## PtPd₅As (P4/mmm), neutral Pd vacancy (11-fold site), supercell of 28 atoms
rev-vdW-DF2 results
density of states within about 0.4 eV of the Fermi level: 0.862 states/eV per atom

## Mg₃Hf₂TaN₆ (C2/m), neutral Hf on the Mg site (site 1 of 2), supercell of 36 atoms
HSE06 results
density of states within about 0.4 eV of the Fermi level: 0.108 states/eV per atom

## L12 CrPt₃, Fe incorporated on the Pt sublattice, substituted fraction x = 1/24
HSEsol results
density of states within about 0.4 eV of the Fermi level: 0.555 states/eV per atom
spin polarisation near the Fermi level: 24.55 %
net spin moment of the cell: 30.12 μB
largest spin moment on one atom: 3.453 μB

## Fe₂Co₄Pd₃Pt₃ (Cm)
r2SCAN results
density of states within about 0.4 eV of the Fermi level: 0.810 states/eV per atom
spin polarisation near the Fermi level: -59.32 %
largest spin moment on one atom: 3.122 μB